the reaction CF4* → CF3* + F* on Mo(110) was studied in rev-vdW-DF2, where its breaking C-F bond distance at the TS equals 1.87 Å, its imaginary frequency of the transition state (magnitude, rigid slab) equals 401 cm⁻¹, its q_ads(TS), net Bader charge equals -0.39 e and its ΔZPE‡ (forward) equals -0.08 eV. Within rev-vdW-DF2, CH3F* → CH3* + F* on the Al-terminated RuAl(100) surface (remark: a structure isn't fully relaxed) is found to have a breaking C-F bond distance at the TS of 1.81 Å, an imaginary frequency of the transition state (magnitude, rigid slab) of 391 cm⁻¹, a q_ads(TS), net Bader charge of -0.53 e and a ΔZPE‡ (forward) of -0.10 eV.